Computed values

At the HSE06 level, C incorporated on the N sublattice neighboring a N antisite on the O site in sinoite (Si2N2O) (in its lowest form at each charge) (remark: the supercell may bias an open shell's anisotropy; not checked against measurements) shows a change in formation energy at a hydrostatic volume change of -1.5% (charge +1, Fermi level at the valence band top) of -47 meV, a change in formation energy at a hydrostatic volume change of +1.5% (charge +1, Fermi level at the valence band top) of 34 meV, a change in formation energy at -2% biaxial strain in the (001) plane (charge +1, Fermi level at the valence band top) of -327 meV, a change in formation energy at +2% biaxial strain in the (001) plane (charge +1, Fermi level at the valence band top) of 182 meV, a change in formation energy at -1% strain under uniaxial stress along [100] (charge +1, Fermi level at the valence band top) of -136 meV and a change in formation energy at +1% strain under uniaxial stress along [100] (charge +1, Fermi level at the valence band top) of 126 meV.

According to HSE06, N incorporated on the O sublattice neighboring N incorporated on the O sublattice in cubic Y2O3 (in its lowest form at each charge) (remark: depends on the cell's size; not checked against measurements) has a change in formation energy at a hydrostatic volume change of -1.5% (charge +4, Fermi level at the valence band top) of 212 meV, a change in formation energy at a hydrostatic volume change of +1.5% (charge +4, Fermi level at the valence band top) of -226 meV, a change in formation energy at -2% biaxial strain in the (001) plane in the most favourable orientation (charge +4, Fermi level at the valence band top) of 279 meV, a change in formation energy at +2% biaxial strain in the (001) plane in the most favourable orientation (charge +4, Fermi level at the valence band top) of -260 meV, a change in formation energy at -1% strain under uniaxial stress along [110] in the most favourable orientation (charge +4, Fermi level at the valence band top) of 6 meV and a change in formation energy at +1% strain under uniaxial stress along [110] in the most favourable orientation (charge +4, Fermi level at the valence band top) of -92 meV.

According to HSE06, Cl on O's site next to Nb on Zr's site in monoclinic ZrO2 [P21/c] (in its lowest form at each charge) (remark: the supercell may bias an open shell's anisotropy; not checked against measurements) has a change in formation energy at a hydrostatic volume change of -1.5% (charge 0) of 52 meV, a change in formation energy at a hydrostatic volume change of +1.5% (charge 0) of -80 meV, a change in formation energy at -2% biaxial strain in the (001) plane (charge 0) of 502 meV, a change in formation energy at +2% biaxial strain in the (001) plane (charge 0) of -435 meV, a change in formation energy at -1% strain under uniaxial stress along [100] (charge 0) of 14 meV and a change in formation energy at +1% strain under uniaxial stress along [100] (charge 0) of -21 meV.

At the HSE06 level, Bi incorporated on the In sublattice in InP (in its lowest form at each charge) shows a change in formation energy at a hydrostatic volume change of -1.5% (charge +2, Fermi level at the valence band top) of 78 meV, a change in formation energy at a hydrostatic volume change of +1.5% (charge +2, Fermi level at the valence band top) of -75 meV, a change in formation energy at -2% biaxial strain in the (001) plane (charge +2, Fermi level at the valence band top) of 240 meV, a change in formation energy at +2% biaxial strain in the (001) plane (charge +2, Fermi level at the valence band top) of 156 meV, a change in formation energy at -1% strain under uniaxial stress along [110] (charge +2, Fermi level at the valence band top) of 126 meV and a change in formation energy at +1% strain under uniaxial stress along [110] (charge +2, Fermi level at the valence band top) of 41 meV.

According to HSE06, As on Si's site next to Cl on C's site in 4H-SiC [P63mc] (in its lowest form at each charge) (remark: not checked against measurements) has a change in formation energy at a hydrostatic volume change of -1.5% (charge +1, Fermi level at the valence band top) of 346 meV, a change in formation energy at a hydrostatic volume change of +1.5% (charge +1, Fermi level at the valence band top) of -341 meV, a change in formation energy at -2% biaxial strain in the (001) plane (charge +1, Fermi level at the valence band top) of 829 meV, a change in formation energy at +2% biaxial strain in the (001) plane (charge +1, Fermi level at the valence band top) of -707 meV, a change in formation energy at -1% strain under uniaxial stress along [100] in the most favourable orientation (charge +1, Fermi level at the valence band top) of 200 meV and a change in formation energy at +1% strain under uniaxial stress along [100] in the most favourable orientation (charge +1, Fermi level at the valence band top) of -132 meV.

According to HSE06, C incorporated on the O sublattice neighboring Ta incorporated on the Hf sublattice in ferroelectric orthorhombic HfO2 (in its lowest form at each charge) (remark: not checked against measurements) has a change in formation energy at a hydrostatic volume change of -1.5% (charge -1, Fermi level at the valence band top) of 65 meV, a change in formation energy at a hydrostatic volume change of +1.5% (charge -1, Fermi level at the valence band top) of -62 meV, a change in formation energy at -2% biaxial strain in the (001) plane (charge -1, Fermi level at the valence band top) of 35 meV, a change in formation energy at +2% biaxial strain in the (001) plane (charge -1, Fermi level at the valence band top) of -99 meV, a change in formation energy at -1% strain under uniaxial stress along [100] (charge -1, Fermi level at the valence band top) of -1 meV and a change in formation energy at +1% strain under uniaxial stress along [100] (charge -1, Fermi level at the valence band top) of -2 meV.

According to HSE06, Pt incorporated on the Al sublattice in α-Al2O3 [R-3c, #167] (in its lowest form at each charge) (remark: the supercell may bias an open shell's anisotropy; not checked against measurements) has a change in formation energy at a hydrostatic volume change of -1.5% (charge 0) of 222 meV, a change in formation energy at a hydrostatic volume change of +1.5% (charge 0) of -213 meV, a change in formation energy at -2% biaxial strain in the (001) plane (charge 0) of 460 meV, a change in formation energy at +2% biaxial strain in the (001) plane (charge 0) of -462 meV, a change in formation energy at -1% strain under uniaxial stress along [100] in the most favourable orientation (charge 0) of 48 meV and a change in formation energy at +1% strain under uniaxial stress along [100] in the most favourable orientation (charge 0) of -114 meV.

According to HSE06, Sr on La's site in rhombohedral LaAlO3 [R-3c] (in its lowest form at each charge) (remark: rough, as the host's stress is far from linear; not checked against measurements) has a change in formation energy at a hydrostatic volume change of -1.5% (charge -1, Fermi level at the valence band top) of 4 meV, a change in formation energy at a hydrostatic volume change of +1.5% (charge -1, Fermi level at the valence band top) of -6 meV, a change in formation energy at -2% biaxial strain in the (001) plane (charge -1, Fermi level at the valence band top) of -20 meV, a change in formation energy at +2% biaxial strain in the (001) plane (charge -1, Fermi level at the valence band top) of -78 meV, a change in formation energy at -1% strain under uniaxial stress along [100] in the most favourable orientation (charge -1, Fermi level at the valence band top) of -80 meV and a change in formation energy at +1% strain under uniaxial stress along [100] in the most favourable orientation (charge -1, Fermi level at the valence band top) of -30 meV.